1. tetragonal La2YZrO [P4/mmm]: r2SCAN+rVV10 plasma energy ħω_p 3.05 eV, rms Fermi velocity ⟨v_F²⟩^(1/2) 3.63 ×10⁵ m/s, ρ_0 × λ 21.6 ×10⁻¹⁶ Ω m², lowest Drude plasma frequency 2.98 eV, maximum plasma frequency 3.19 eV, product of bulk resistivity and mean free path (ρ_0λ) along the optimal axis 20.7 ×10⁻¹⁶ Ω m²
2. monoclinic YPd4Sn3 [Pm]: DFT (r2SCAN) plasma energy ħω_p 4.24 eV, rms Fermi velocity ⟨v_F²⟩^(1/2) 5.93 ×10⁵ m/s, ρ_0 × λ 17.1 ×10⁻¹⁶ Ω m², lowest Drude plasma frequency 3.63 eV, maximum plasma frequency 4.94 eV, product of bulk resistivity and mean free path (ρ_0λ) along the optimal axis 13.2 ×10⁻¹⁶ Ω m²
3. rhombohedral Y6VO12 [R-3]: DFT (r2SCAN) plasma energy ħω_p 0.72 eV, rms Fermi velocity ⟨v_F²⟩^(1/2) 0.72 ×10⁵ m/s, ρ_0 × λ 74.7 ×10⁻¹⁶ Ω m², lowest Drude plasma frequency 0.61 eV, maximum plasma frequency 0.76 eV, product of bulk resistivity and mean free path (ρ_0λ) along the optimal axis 65.1 ×10⁻¹⁶ Ω m²
4. orthorhombic CoNiPt2 [Cmmm]: DFT (r2SCAN) plasma energy ħω_p 6.22 eV, rms Fermi velocity ⟨v_F²⟩^(1/2) 5.33 ×10⁵ m/s, ρ_0 × λ 8.13 ×10⁻¹⁶ Ω m², lowest Drude plasma frequency 5.80 eV, maximum plasma frequency 6.85 eV, product of bulk resistivity and mean free path (ρ_0λ) along the optimal axis 6.15 ×10⁻¹⁶ Ω m²
5. hexagonal Ti6Sn2Sb [P-62m]: DFT (r2SCAN) plasma energy ħω_p 1.97 eV, rms Fermi velocity ⟨v_F²⟩^(1/2) 2.48 ×10⁵ m/s, ρ_0 × λ 33.4 ×10⁻¹⁶ Ω m², lowest Drude plasma frequency 1.26 eV, maximum plasma frequency 2.91 eV, product of bulk resistivity and mean free path (ρ_0λ) along the optimal axis 15.5 ×10⁻¹⁶ Ω m²
6. AcTl3 [Pm-3m]: DFT (r2SCAN) plasma energy ħω_p 5.60 eV, rms Fermi velocity ⟨v_F²⟩^(1/2) 8.09 ×10⁵ m/s, ρ_0 × λ 13.7 ×10⁻¹⁶ Ω m²
7. hexagonal Sc5Au3 [P63/mcm]: DFT (r2SCAN) plasma energy ħω_p 1.75 eV, rms Fermi velocity ⟨v_F²⟩^(1/2) 1.31 ×10⁵ m/s, ρ_0 × λ 23.0 ×10⁻¹⁶ Ω m², lowest Drude plasma frequency 1.70 eV, maximum plasma frequency 1.86 eV, product of bulk resistivity and mean free path (ρ_0λ) along the optimal axis 19.8 ×10⁻¹⁶ Ω m²
8. V5Mo5Si6 [Amm2]: DFT (r2SCAN) plasma energy ħω_p 1.74 eV, rms Fermi velocity ⟨v_F²⟩^(1/2) 1.41 ×10⁵ m/s, ρ_0 × λ 27.6 ×10⁻¹⁶ Ω m², lowest Drude plasma frequency 1.48 eV, maximum plasma frequency 2.08 eV, product of bulk resistivity and mean free path (ρ_0λ) along the optimal axis 20.3 ×10⁻¹⁶ Ω m²
9. monoclinic Ti8Si2Sb [C2/m]: DFT (r2SCAN) plasma energy ħω_p 1.50 eV, rms Fermi velocity ⟨v_F²⟩^(1/2) 1.54 ×10⁵ m/s, ρ_0 × λ 36.1 ×10⁻¹⁶ Ω m², lowest Drude plasma frequency 1.27 eV, maximum plasma frequency 1.68 eV, product of bulk resistivity and mean free path (ρ_0λ) along the optimal axis 28.9 ×10⁻¹⁶ Ω m²
10. tetragonal Nd2MgNi2 [P4/mbm]: DFT (r2SCAN) plasma energy ħω_p 3.23 eV, rms Fermi velocity ⟨v_F²⟩^(1/2) 3.59 ×10⁵ m/s, ρ_0 × λ 18.3 ×10⁻¹⁶ Ω m², lowest Drude plasma frequency 3.04 eV, maximum plasma frequency 3.56 eV, product of bulk resistivity and mean free path (ρ_0λ) along the optimal axis 14.3 ×10⁻¹⁶ Ω m²
11. orthorhombic Gd2Ir3Ge5 [Ibam]: DFT (r2SCAN) plasma energy ħω_p 2.28 eV, rms Fermi velocity ⟨v_F²⟩^(1/2) 3.29 ×10⁵ m/s, ρ_0 × λ 34.8 ×10⁻¹⁶ Ω m², lowest Drude plasma frequency 2.24 eV, maximum plasma frequency 2.35 eV, product of bulk resistivity and mean free path (ρ_0λ) along the optimal axis 32.0 ×10⁻¹⁶ Ω m²
12. monoclinic BaRh2Si2 [P21/c]: DFT (r2SCAN) plasma energy ħω_p 2.30 eV, rms Fermi velocity ⟨v_F²⟩^(1/2) 3.58 ×10⁵ m/s, ρ_0 × λ 35.2 ×10⁻¹⁶ Ω m², lowest Drude plasma frequency 1.48 eV, maximum plasma frequency 3.30 eV, product of bulk resistivity and mean free path (ρ_0λ) along the optimal axis 18.2 ×10⁻¹⁶ Ω m²